Simulation summary

Formula & Space group & Case & Functional & Remark & Result \\
\hline
Ti4Cu5Ag & Cmmm & - & HISS & - & density of states within about 0.4 eV of the Fermi level 0.390 states/eV per atom; spin polarisation near the Fermi level -4.21 %; largest spin moment on one atom 0.876 μB \\
SnGe2Si5 & P3m1 & - & BEEF-vdW & - & density of states within about 0.4 eV of the Fermi level 0.116 states/eV per atom \\
La$_{8}$PtPd$_{5}$ & I$\bar{4}$ & gold substituting for palladium (site 1 of 2), 1 in 10 & GGA-PBEsol & - & density of states within about 0.4 eV of the Fermi level 1.010 states/eV per atom \\
Hf$_{2}$Ti$_{3}$Si$_{4}$ & P2$_{1}$/c & aluminum substituting for silicon (next to 3 Hf, 1 Si and 5 Ti), 6.25% Al & r²SCAN & - & density of states within about 0.4 eV of the Fermi level 0.591 states/eV per atom \\
Hf$_{2}$ZrAgN & P2/m & carbon substituting for nitrogen, 1 in 6 & GGA-PBEsol & - & density of states within about 0.4 eV of the Fermi level 0.534 states/eV per atom \\
Eu2Hf2O7 & Fd-3m & F substituting for O (next to 4 Eu), 1 in 28 & GGA-PBEsol & - & density of states within about 0.4 eV of the Fermi level 0.892 states/eV per atom; spin polarisation near the Fermi level 99.91 %; net spin moment of the cell 49 μB; largest spin moment on one atom 6.139 μB \\
Ba2ScTiO6 & Fm-3m & - & vdW-DF-cx & - & density of states within about 0.4 eV of the Fermi level 0.659 states/eV per atom; largest spin moment on one atom 0.013 μB \\
CaPd$_{2}$Au$_{10}$ & P$\bar{1}$ & - & HSE12s & - & density of states within about 0.4 eV of the Fermi level 0.262 states/eV per atom \\
Hf$_{5}$TaRu$_{6}$ & Immm & - & r2SCAN+rVV10 & - & density of states within about 0.4 eV of the Fermi level 0.423 states/eV per atom \\
ZrIn$_{2}$Ga & P4/mmm & - & HSE & - & density of states within about 0.4 eV of the Fermi level 0.348 states/eV per atom \\
Zr$_{6}$NbRh$_{5}$ & C2/m & - & r²SCAN & - & density of states within about 0.4 eV of the Fermi level 0.716 states/eV per atom \\
ZrTa3C4 & I4/mmm & neutral Ta vacancy (site 2 of 2), 32-atom cell & optB88-vdW & - & density of states within about 0.4 eV of the Fermi level 0.254 states/eV per atom \\
Rh3Ge2 & P-3m1 & neutral H interstitial, 30-atom cell & r2SCAN+SOC & - & density of states within about 0.4 eV of the Fermi level 0.257 states/eV per atom \\
La$_{3}$Al$_{4}$Ge$_{2}$ & C2/m & - & r2SCAN+SOC & - & density of states within about 0.4 eV of the Fermi level 0.353 states/eV per atom \\
Ba2SrPd & Immm & Cd substituting for Pd, 20% Cd & optB88-vdW & - & density of states within about 0.4 eV of the Fermi level 0.851 states/eV per atom \\
Sr$_{4}$Ga$_{3}$Ge & Pmm2 & - & GGA-PBEsol & - & density of states within about 0.4 eV of the Fermi level 0.691 states/eV per atom \\
ScHfPt$_{4}$In$_{2}$ & P$\bar{6}$m2 & - & HSE & - & density of states within about 0.4 eV of the Fermi level 0.435 states/eV per atom \\
Y$_{6}$FeIn$_{2}$ & P$\bar{6}$2m & neutral indium-on-yttrium antisite (14-fold site), 27-atom cell & HISS & - & density of states within about 0.4 eV of the Fermi level 0.563 states/eV per atom; spin polarisation near the Fermi level 11.91 %; net spin moment of the cell 1.268 μB; largest spin moment on one atom 2.840 μB \\
Zr$_{2}$Cr$_{3}$Si & P6$_{3}$/mmc & - & DFT-LDA & - & density of states within about 0.4 eV of the Fermi level 0.912 states/eV per atom \\
Ti3Pt & Pm-3n & Ir substituting for Ti, 1 in 24 & HSE & - & density of states within about 0.4 eV of the Fermi level 0.729 states/eV per atom \\
HfCrAlC & P$\bar{6}$m2 & neutral aluminum self-interstitial, 32-atom cell & r2SCAN+rVV10 & - & density of states within about 0.4 eV of the Fermi level 0.328 states/eV per atom; spin polarisation near the Fermi level 13.76 %; largest spin moment on one atom 2.276 μB \\
L12 TiRh$_{3}$ & - & aluminum substituting for titanium, 1 in 8 & r²SCAN & - & density of states within about 0.4 eV of the Fermi level 0.827 states/eV per atom \\
CuAl2-type AgIn$_{2}$ & - & tantalum substituting for silver, 1 in 8 & GGA-PBEsol & - & density of states within about 0.4 eV of the Fermi level 0.463 states/eV per atom \\
NbRu$_{3}$Si$_{2}$ & P4/mmm & neutral ruthenium-on-silicon antisite, 24-atom cell & DFT-LDA & doubtful & density of states within about 0.4 eV of the Fermi level 0.632 states/eV per atom \\